Computed values

With DFT (PBEsol), we obtain for KTlBa2Br6 (space group R3) (on the lattice of KTlPb2Br6) a lowest zone-centre optic mode frequency (negative when imaginary) of 22.39 cm-1.